Simulation summary

HgCs$_2$Te (Fm-3m, No. 225) was studied in LDA, where its theoretical minimum direct energy gap equals 1.896 eV.

Within TASK, NaS (R3m) (on the lattice of NaSe) is found to have a theoretical minimum direct energy gap of 2.468 eV.

Within DD-r²SCANH+SOC, Al$_3$GaBAs$_5$ (R3m, No. 160) (+0.75% biaxial strain parallel to (0001)) is found to have a theoretical minimum direct energy gap of 0.817 eV.

AlSi$_3$C$_3$N (Pm, No. 6) was studied in M08-HX, where its theoretical minimum direct energy gap equals 6.801 eV.